{"formula": "Ge1 Ni2 Si1", "sg": "Pmm2, #25", "case": "(110) face, 6.9 Å thick film", "xc": "RPBE", "work function Φ [eV]": 4.6}
{"formula": "S1 Te1 Zn2", "sg": "R3m, #160", "case": "V_Zn[0] center (next to 3 S and 1 Te), 28-site supercell, all Δμ = 0 relative to the elemental phases", "xc": "r²SCAN", "defect formation energy [eV]": 2.4}